{"compound": "tetragonal GaZnHgCuTe4", "space_group": "I-4", "system": "temperature: 600, bands: hse06, carriers: holes, doping: 19", "method": "strained cells' levels (r²SCAN, without spin-orbit coupling)", "DP constant for holes [eV]": 2.2}
{"compound": "hexagonal BiKCs2", "space_group": "P63/mmc", "system": "temperature: 600, bands: hse06, carriers: holes, doping: 19", "method": "strained cells' levels (r²SCAN, without spin-orbit coupling)", "DP constant for holes [eV]": 1.0}
{"compound": "pyrite-type MgTe2", "space_group": "Pa-3", "system": "temperature: 600, bands: hse06, carriers: holes, doping: 19", "method": "strained cells' levels (r²SCAN, without spin-orbit coupling)", "DP constant for holes [eV]": 1.4}
{"compound": "AgCu3O2", "space_group": "R-3m", "system": "temperature: 900, bands: hse06, carriers: holes, doping: 19", "method": "strained cells' levels (r²SCAN, without spin-orbit coupling)", "DP constant for holes [eV]": 3.1}
{"compound": "rhombohedral GaBi2AsTe6", "space_group": "R-3", "method": "strained cells' levels (r²SCAN, without spin-orbit coupling)", "DP constant for holes [eV]": 3.4}
{"compound": "hexagonal zirconium diiodide (ZrI2)", "space_group": "P63/mmc", "system": "temperature: 600, bands: hse06, carriers: holes, doping: 19", "method": "strained cells' levels (r²SCAN, without spin-orbit coupling)", "DP constant for holes [eV]": 0.6}
{"compound": "hexagonal antimony telluride (Sb2Te3)", "space_group": "P63mc", "system": "temperature: 600, bands: hse06, carriers: holes, doping: 19", "method": "strained cells' levels (r²SCAN, without spin-orbit coupling)", "DP constant for holes [eV]": 6.1}
{"compound": "Rb2LiSb", "space_group": "P63/mmc", "system": "temperature: 600, bands: hse06, carriers: holes, doping: 19", "method": "strained cells' levels (r²SCAN, without spin-orbit coupling)", "DP constant for holes [eV]": 1.2}
{"compound": "orthorhombic TiCu2Te3", "space_group": "Imm2", "system": "temperature: 600, bands: hse06, carriers: holes, doping: 19", "method": "strained cells' levels (r²SCAN, without spin-orbit coupling)", "DP constant for holes [eV]": 2.5}
{"compound": "PdAu2SiSe4", "space_group": "Ibam", "system": "temperature: 900, bands: hse06, carriers: holes, doping: 19", "method": "strained cells' levels (r²SCAN, without spin-orbit coupling)", "DP constant for holes [eV]": 3.3}
{"compound": "cubic Sn3As3P", "space_group": "I213", "system": "temperature: 900, bands: hse06, carriers: holes, doping: 19", "method": "strained cells' levels (r²SCAN, without spin-orbit coupling)", "DP constant for holes [eV]": 1.3}
{"compound": "Li3Sr2NbP4", "space_group": "P-3m1", "system": "temperature: 900, bands: hse06, carriers: holes, doping: 19", "method": "strained cells' levels (r²SCAN, without spin-orbit coupling)", "DP constant for holes [eV]": 2.2}
{"compound": "monoclinic AuAg3Sb4Te4", "space_group": "Pc", "system": "temperature: 600, bands: hse06, carriers: holes, doping: 19", "method": "strained cells' levels (r²SCAN, without spin-orbit coupling)", "DP constant for holes [eV]": 2.9}
{"compound": "tetragonal Al2Ga2Au3CuTe8", "space_group": "P-4", "system": "temperature: 600, bands: hse06, carriers: holes, doping: 19", "method": "strained cells' levels (r²SCAN, without spin-orbit coupling)", "DP constant for holes [eV]": 1.9}
{"compound": "HgZnTe2", "space_group": "I-42d", "system": "temperature: 900, bands: hse06, carriers: holes, doping: 19", "method": "strained cells' levels (r²SCAN, without spin-orbit coupling)", "DP constant for holes [eV]": 2.6}
{"compound": "half-Heusler BiPdLa", "system": "temperature: 300, bands: hse06, carriers: holes, doping: 19", "method": "strained cells' levels (r²SCAN, without spin-orbit coupling)", "DP constant for holes [eV]": 1.2}
{"compound": "rhombohedral Sn2CuIr2Zr2Li", "space_group": "R3m", "system": "temperature: 600, bands: hse06, carriers: holes, doping: 19", "method": "strained cells' levels (r²SCAN, without spin-orbit coupling)", "DP constant for holes [eV]": 1.5}
{"compound": "cubic BaKSb", "space_group": "F-43m", "system": "temperature: 900, bands: hse06, carriers: holes, doping: 19", "method": "strained cells' levels (r²SCAN, without spin-orbit coupling)", "DP constant for holes [eV]": 1.6}
{"compound": "tetragonal magnesium bismuthide (Mg3Bi2)", "space_group": "I-42d", "system": "temperature: 600, bands: hse06, carriers: holes, doping: 19", "method": "strained cells' levels (r²SCAN, without spin-orbit coupling)", "DP constant for holes [eV]": 1.6}
{"compound": "orthorhombic SnGeTeSe", "space_group": "Pmn21", "system": "temperature: 900, bands: hse06, carriers: holes, doping: 19", "method": "strained cells' levels (r²SCAN, without spin-orbit coupling)", "DP constant for holes [eV]": 2.8}
{"compound": "monoclinic In2AgNaSe4", "space_group": "P2/c", "method": "strained cells' levels (r²SCAN, without spin-orbit coupling)", "DP constant for holes [eV]": 2.0}
{"compound": "Cu2HgSiTe4", "space_group": "Pmn21", "method": "strained cells' levels (r²SCAN, without spin-orbit coupling)", "DP constant for holes [eV]": 2.5}
{"compound": "tetragonal MgSb2", "space_group": "I4122", "system": "temperature: 300, bands: hse06, carriers: holes, doping: 19", "method": "strained cells' levels (r²SCAN, without spin-orbit coupling)", "DP constant for holes [eV]": 1.0}
{"compound": "BiAsTe3", "space_group": "R3m", "system": "temperature: 600, bands: hse06, carriers: holes, doping: 19", "method": "strained cells' levels (r²SCAN, without spin-orbit coupling)", "DP constant for holes [eV]": 3.5}